Calculated properties

We ran r2SCAN on RbCu₄S₃ (space group P4/mmm, No. 123) and found that its net spin moment is 0.00 Bohr magnetons per atom.

We ran PBEsol on NaMgBO₃ (space group C2/c, No. 15) and found that its net spin moment is 0.00 Bohr magnetons per atom.

We ran r²SCAN+rVV10 on Li₃TaSe₄ (space group P4̄3m, No. 215) and found that its net spin moment is 0.00 Bohr magnetons per atom.

When La₂MgSi₂Te₂ (space group P3̄m1, No. 164) is calculated with r2SCAN, the net spin moment is 0.00 Bohr magnetons per atom.